First-principles data

ordered Hf0.25Zr0.5Ti0.25O2 (P-42m), (100) plane strained biaxially by +0.5% by RS-DDH => calculated lowest direct band-gap energy E_dir 5.415 eV
Cu2 S3 Se1 Si1 Sr1 (P1) by r²SCAN => unit-cell parameter a 5.959 Å, length of lattice vector b 5.993 Å, cell parameter along the c axis 6.203 Å, theoretical density 4.069 g/cm3, mean nearest-neighbour distance 2.298 Å, shortest Se–X distance (X in the first shell) 2.283 Å
Cu1 Ti1 Zr1 (I4mm) by PET-OMat-S (machine-learned potential) (remark: without LO-TO splitting) => highest-frequency Γ mode without LO–TO splitting 259 1/cm
P2 Y1 Zr1 (R-3m) by TM => volume per atom 20 Å³ per atom
ordered In0.5Al0.5P0.75As0.25 (R3m), uniaxially strained by +2% along [0001], zero transverse strain by r²SCAN => strain energy per atom 4.306 meV/atom, σ_uniaxial (tensile > 0) 2.882 GPa
ordered Ba0.8Ca0.2O (I4/m) by HSE => bulk modulus B0 77 GPa
As1 Ca2 I1 (R3m) by r²SCAN => calculated lowest direct band-gap energy E_dir 2.234 eV
ordered Cs0.5Rb0.5Li2P (Pmm2) by PET-MAD-S 1.6+D3(BJ) (machine-learned potential) => volume per atom 23 Å³ per atom